DFT results

compound; system; functional; shortest Ru–Al bond length between adsorbate and surface [Å]; nearest-neighbor distance from adsorbate Ru to surface Ru [Å]; shortest C–Ru bond length between adsorbate and surface [Å]; shortest H–Ru bond length between adsorbate and surface [Å]; shortest C–Al bond length between adsorbate and surface [Å]; shortest O–Ru bond length between adsorbate and surface [Å]
Ru(chd)(CO) adsorbed on Al/Ru-terminated RuAl(110); chd: 1,3-cyclohexadiene; rev-vdW-DF2; 2.53; 2.68; 2.04; 2.02; 2.53; 2.26